Simulation summary

Q: What does DFT (PBEsol) give for MgLa3Ce3Sn [P-4m2]?
A: The largest spin moment on one atom is 0.786 μB.